First-principles data

compound; space group; case; method; remark; result
TaTiC; Pmmn; on the lattice of ZrTiC; DFT-r2SCAN; -; "density of states within about 0.2 eV of the Fermi level 0.582 states/eV per atom; Drude plasma energy (mean over directions) 3.629 eV; resistivity times mean free path, ρλ (mean over directions) 14.09 10⁻¹⁶ Ω m²"
CsBeBr3; No. 36; -; DFT-r2SCAN; -; "density 3.750 g/cm³; mean distance to the nearest neighbour 2.470 Å; lattice constant a 7.539 Å; lattice constant b 14.27 Å; lattice constant c 6.285 Å; mean distance from Br to its nearest neighbour 2.174 Å"
NiO; No. 166; -0.75% uniaxial strain along [11-20]; DD-PBE0; -; net moment 0.00 μB per atom
Cd4HgS3Te2; No. 160; +6.75% shear strain between [11-20] and [1-100]; DFT-HSE06; -; "theoretical smallest direct gap 0.176 eV; energy relative to the unstrained cell 8.535 meV/atom; shear stress 1.352 GPa"
CoAuCu; No. 156; +3% biaxial strain in the (11-20) plane; r2SCAN+rVV10; -; net moment 0.65 μB per atom
FrScO2; No. 122; -; DFT-r2SCAN; -; "hole mass (harmonic mean over directions) 1.708 m_e; shear modulus (Hill average) 15.08 GPa; Young's modulus (Hill average) 41.17 GPa; elastic constant C11 93.01 GPa; elastic constant C12 26.33 GPa"
ScZrAu6; No. 123; -; PET-OMat-S (machine-learned potential); without LO-TO splitting; top optical phonon 158 cm⁻¹
TiSiC2; No. 156; at 6 GPa; N12; -; theoretical band gap 0.87 eV